DFT results

CH3CH2CHC on (131)-oriented C54 TiSi2 with a mixed Si/Ti terminating layer (crystal axes chosen so that a < b < c) / rev-vdW-DF2 / net Bader charge on the adsorbate -1.65 e / work function change on adsorption (one adsorbate per 1.11 nm²) -0.47 eV / highest harmonic wavenumber of the adsorbate 2989 cm-1
MgO (Fm-3m), As on Mg's site, charge +1, no free-carrier scattering, 1e20 defects/cm³ / r2SCAN + T-matrix and Boltzmann transport (remark: this method missed its lab check on dopants that give free carriers; the defect's scattering is probably a little low) / lattice thermal conductivity at 300 K (with only the defect's force-constant change) 47.4 W/(m K)
Si2N2O (disilicon dinitride oxide) (Cmc21, No. 36), N vacancy, charge +2, spin 1/2, about C1 symmetry, nucleus: O with 2 Si at 1.59 to 1.67 Å, 3.64 Å from the atom with the most spin / DFT-HSE06 (remark: this charge is never the stable one) / isotropic ¹⁷O hyperfine coupling a -42.8 MHz / axial ¹⁷O hyperfine coupling b (A∥ = a + 2b) -4.84 MHz / quadrupole coupling eQVzz/h of ¹⁷O -5.60 MHz / field-gradient asymmetry η 0.29 / net spin on the atom (in its Voronoi cell) 0.037 electrons / net s spin on the atom (in its PAW sphere) 0.005 electrons
atomic H coadsorbed with 3.0 preadsorbed PF3 per nm² on Rh(111), 1.01 nm² cell / rev-vdW-DF2 / net Bader charge on the adsorbate -0.16 e / work function change on adsorption 0.00 eV / highest harmonic wavenumber of the adsorbate 1098 cm-1